{"formula": "InGaAs2", "case": "recoiling Ga atom, CuAu-ordered zinc blende structure, bonded to 4 As, 144-atom cell at 0 K, kicked along [0.32 -1 -0.62], 23° from pointing at a bonded neighbour, on a line that passes 1.0 Å from the As atom 2.3 Å ahead, one trajectory after a recoil of 24.8 eV", "xc": "RPBE on r2SCAN geometries", "remark": "not checked against measurements", "stored defect energy after relaxation [eV]": 5.01}
{"formula": "reaction Rh(hfac)(CO)2* → Rh(CO)2* + hfac* on Rh(111) precovered with 7.6 O per nm²", "case": "1.57 nm² cell, hfac: hexafluoroacetylacetonate", "xc": "harmonic transition-state theory on optB88-vdW//rev-vdW-DF2", "remark": "the same calculation in rev-vdW-DF2 missed its lab check on clean surfaces' barriers; the layer has a lower arrangement that the search missed; the barrier may be too high, as the path starts above the reactants' lowest state; the layer rearranges into a higher form than its reference, and a lower one may exist; the search may have missed a lower arrangement of the layer; may be too fast, as any rise to the separated fragments isn't counted", "log10 γ (reaction probability per gas-phase collision with the surface, no blocking by the layer, 300 °C)": -11.1}
{"formula": "bare anatase TiO2(101) slab", "case": "ordered monolayer of the phosphonic acid C7H9O3P (R-PO(OH)2 → RPO3H* + H*, R = benzyl, H* on a surface anion), 3.45 molecules per nm², 2 per cell", "xc": "rev-vdW-DF2", "remark": "this kind of calculation missed its lab check", "height of the monolayer's topmost atom above that of the uncoated surface, excluding hydrogen atoms [Å]": 7.2}
{"formula": "the reaction NiCp(NO)(g) + 2 SiH3N(CH3)2(g) → NiSi2(s) + 3/5 CpH(g) + C2H2(g) + 3 HCN(g) + CO(g) + 36/5 H2(g)", "xc": "r2SCAN+rVV10//rev-vdW-DF2", "remark": "this method missed its lab check, putting depositions too far uphill", "reaction energy from total electronic energies [eV]": 7.26, "thermodynamic driving force as ΔG of reaction at 200 °C, each gas at 1 bar [eV]": -0.30, "thermodynamic driving force as ΔG of reaction at 300 °C, each gas at 1 bar [eV]": -1.59, "thermodynamic driving force as ΔG of reaction at 400 °C, each gas at 1 bar [eV]": -2.90}
{"formula": "baddeleyite-type HfO2", "case": "nitrogen-tin pair (NO–SnHf), charge +2, spin 1/2, on the O site with 3 Hf at a mean 2.08 Å, about C1 symmetry, nucleus: Hf with 7 O at 2.05 to 2.26 Å, 3.06 Å from the atom with the most spin", "xc": "PBEsol on HSE06 geometries", "remark": "the isotropic part lacks core polarization", "A_iso(¹⁷⁷Hf) [MHz]": 19.3, "axial part (A∥ − A_iso)/2 of the ¹⁷⁷Hf hyperfine tensor [MHz]": 1.86}
{"formula": "MgF2(110) slab", "case": "ligand transfer F* + HBr → Br* + HF, which hands Br to a top Mg atom (originally bonded to 5 F), 1.58 nm² cell", "xc": "r2SCAN+rVV10", "remark": "this method missed its lab check on barriers; no saddle was found; the ligand ends on another atom", "activation energy E_a, referenced to the adsorbed state [eV]": 1.25}
{"formula": "O vacancy with added H near the HfO2/Si(001) interface", "case": "6.5 Å into the amorphous HfO2 from interface 1, the upper (001) face of Si against HfO2", "xc": "DFT-r2SCAN", "remark": "one site in one model; one charge is only metastable; the passivant doesn't stay bonded at the defect; an unsure charge correction; its depth differs with its charge; the same calculation in HSE06 missed its lab check", "(+3/+1) charge transition level above the Si VBM [eV]": -0.38}
{"formula": "α-cristobalite SiO2(101) surface with 4.9 single silanol groups per nm²", "case": "band of the O-H stretch of hydrogen-bonded OH bonded to Hf and Si (one mode per cell) at the reacting site before the step O-HfI3* + NH3 → O-HfI2(NH2)* + HI (earlier: HfI4 binds at O-H and loses I as HI), 1.6 nm² cell", "xc": "r2SCAN+rVV10", "remark": "such values missed their lab check in r2SCAN+rVV10", "harmonic frequency [1/cm]": 3491, "ω_harm (D in place of H) [1/cm]": 2543}
{"formula": "decomposition of Al(C2H5)3* to Al(C2H5)2* + C2H5* on F-covered Al/Rh-terminated RhAl(110) at 9.9 F/nm²", "case": "1.01 nm² cell", "xc": "r2SCAN+rVV10//rev-vdW-DF2", "remark": "the same calculation in rev-vdW-DF2 missed its lab check on clean surfaces' barriers; the surface itself rearranges; the layer rearranges into a lower form than its reference; it may split as it lands; the layer has a lower arrangement that the search missed; counts from the reactant's rearranged layer; the top may be too high, as its layer is in a higher form than the reactant's; the search may have missed a lower arrangement of the layer; may include a further rebuilding of the surface", "reaction barrier measured from the adsorbed reactant [eV]": 0.15}
{"formula": "H/Ge(100)-(2×1) (1 ML, one H per dimer atom)", "case": "Cl atom (in ClFH; bonded to H and F) of reacted ClF3 (split into ClF (on H) and 2 × F (on Ge)), coverage 0.78 per nm²", "xc": "PBEsol ΔSCF on r2SCAN+rVV10 geometries", "remark": "other products may be lower; less sure, as electrons probably drifted into a level that the hole pulls down", "Cl 2p3/2 core-level binding energy (CLBE, from the surface's pre-adsorption vacuum level, aligned to one measured peak) [eV]": 203.77}
{"formula": "reaction IrCl(CO)3* → IrCl(CO)2* + CO* on Si-terminated IrSi(011) (axes b < a < c) precovered with 7.6 I per nm²", "case": "1.57 nm² cell", "xc": "rev-vdW-DF2", "remark": "this method missed its lab check on clean surfaces' barriers; no saddle was found on the path", "barrier along the proposed path, relative to the adsorbed reactant [eV]": 0.71, "apparent activation energy along the proposed path, relative to the reactant in the gas phase [eV]": 0.12}
{"formula": "ordered Hf0.5Zr0.5O2", "sg": "Pc", "case": "strontium-titanium pair (SrHf–TiHf), polar orthorhombic phase, Hf and Zr in alternate (001) planes, charge -1, spin 1/2, about C1 symmetry, nucleus: Hf with 7 O at 2.04 to 2.27 Å, 3.14 Å from the atom with the most spin", "xc": "DD-PBE0 on HSE06 geometries", "remark": "this charge is never the stable one", "net unpaired spin inside the atomic Voronoi polyhedron [electrons]": -0.004}
{"formula": "SiH3 adsorbed on Si-terminated MnP-structured RhSi(011) (b < a < c) precovered with 20.2 Rh nm⁻²", "case": "1.58 nm² cell", "xc": "rev-vdW-DF2", "minimum adsorbate–surface Si–Rh distance [Å]": 2.31, "minimum adsorbate–surface H–Rh distance [Å]": 1.66, "longest intra-adsorbate Si-H bond length [Å]": 1.83}
{"formula": "alpha-Al2O3", "sg": "R-3c", "case": "Tc on Al's site, net spin 1 μB at charge +3 and 2 μB at charge +2", "xc": "DFT-HSE06", "(2+/3+) thermodynamic transition level above the valence band edge [eV]": 0.31, "(2+/3+) thermodynamic transition level below the conduction band edge [eV]": 7.81}
{"formula": "Ga1 N1", "sg": "P6_3mc", "case": "Sn_Ga at a perfect a-type screw dislocation in the basal plane, Burgers vector 1/3⟨11-20⟩, line along ⟨11-20⟩, core structure: shuffle set, in the middle of a six-membered ring, one defect per 12.7 Å of line", "xc": "HSE06 on r2SCAN geometries", "remark": "not checked against measurements", "equilibrium charge state q at the dislocation core for E_F = E_VBM + E_g/2 [e]": 1, "ground-state charge of the defect in bulk material away from the dislocation, E_F at the middle of the band gap [e]": 1}
{"formula": "(2×1)-reconstructed Si(100) carrying one Cl on every dimer atom", "case": "etch step (*Si)2(*SiCl)SiCl + Br(g) → Si-Br-Si, with the radical bridging the two atoms whose bond has parted (Br• breaking the Si-Si dimer bond), 1.18 nm² cell", "xc": "HSE06-D3(BJ)//r2SCAN+rVV10 with a ωB97M-V cluster correction", "remark": "not checked against measurements; without the halogen atom's spin-orbit coupling", "reactant adsorption energy before reaction (negative means binding) [eV]": -0.19}